Computed values

| crystal | space group | system | method | remark | result |
|---|---|---|---|---|---|
| Ca3RhGa3Ge2 | P-62m | - | r2SCAN meta-GGA | - | average volume per atom 20 A^3/atom |
| MgS2 | Pa-3 | - | GLLB-SC | - | computed electronic band gap 4.2 eV |
| FeB-type titanium monosilicide | Pnma | (110)-oriented surface, 9.5-Å-thick slab | MGGAC | - | density of electronic states g(E) within roughly 0.2 eV on either side of the Fermi level 0.483 states/eV per atom |
| LaPtAuSi2 | P4/nmm | (100)-oriented surface, 12.9-Å-thick slab | HISS+SOC | - | WF 4.2 eV |
| Sn2PtS4Se2 | - | neutral vacancy on the S sublattice (V_S) (site 2 of 4) in a sheet, 27-atom simulation cell, with respect to the elemental phases | HSE06 hybrid DFT | - | ΔE_f 1.9 eV |
| GaAl7P8 | P-42m | neutral Al vacancy (site 2 of 4), 64-atom cell | TASK | - | total spin moment per cell 2.99 μ_B; largest local magnetic moment (spin contribution) 0.320 μ_B |
| AgAsO3 | R-3 | (10-11)-oriented surface, 12.4-Å-thick slab | DFT-LDA | - | VBM depth below vacuum 6.7 eV |
| CsYbS2 | R-3m | (11-20)-oriented surface, 7.9-Å-thick slab | HSE06 hybrid DFT | 4f levels left out | computed minimum direct energy gap 3.405 eV |
| ordered Al0.75In0.25O | Amm2 | - | rSCAN | - | formation energy per atom -2.4 eV atom⁻¹ |
| Si4CGe3 | Pmm2 | substitutional P impurity at the Si site (P_Si) (site 8 of 8), 6.25% P doping | r2SCAN meta-GGA | - | unit cell dimension a 3.697 angstrom; b 3.808 angstrom; c 21.10 angstrom; average distance from the impurity site to the 2 nearest atoms 2.090 angstrom; volumetric strain based on volume per atom 1.191 % |
| CrPd4 | I4/m | (110)-oriented surface, 4.3-Å-thick slab | r2SCAN meta-GGA | not the ground state | mean NN distance 2.638 angstrom; distance between the top and bottom atomic planes of the slab 3.108 angstrom; shortest nearest-neighbor distance 2.618 angstrom |
| MoSi2-type Ti2Pd | I4/mmm | - | HSE06 hybrid DFT | doubtful: it includes the strain energy of another functional's geometry | formation energy per atom -0.5 eV atom⁻¹ |
| SrCo2Ga2 | P4/nmm | (100)-oriented surface, 4.2-Å-thick slab | DFT (PBEsol) | - | density of electronic states g(E) within roughly 0.2 eV on either side of the Fermi level 0.801 states/eV per atom; spin polarization near E_F -12.24 %; largest local magnetic moment (spin contribution) 1.316 μ_B |
| SrPb2Te3 | P-3m1 | (11-20) surface, 6.9 Å film | HLE16 | - | VBM depth below vacuum 5.0 eV |
| La3GaO | P4/mmm | neutral native Ga interstitial (Ga_i), 25-site supercell | DFT (PBEsol) | - | density of electronic states g(E) within roughly 0.4 eV on either side of the Fermi level 0.789 states/eV per atom |
| Sc3Rh2In4 | P-6 | substitutional Al impurity at the In site (Al_In) (12-fold site), 1 out of 12 | r2SCAN meta-GGA | - | substitution energy E_sub -0.3 eV |